According to scalar-relativistic r2SCAN, an isolated pair of neutral Hf and Bi atoms (lowest electronic state found, spin-unrestricted) has a difference between the numbers of majority- and minority-spin electrons at 1 Å of 1, a difference between the numbers of majority- and minority-spin electrons at 1.1 Å of 3, a difference between the numbers of majority- and minority-spin electrons at 1.2 Å of 3, a difference between the numbers of majority- and minority-spin electrons at 1.3 Å of 3, a difference between the numbers of majority- and minority-spin electrons at 1.4 Å of 3 and a difference between the numbers of majority- and minority-spin electrons at 2 Å of 1.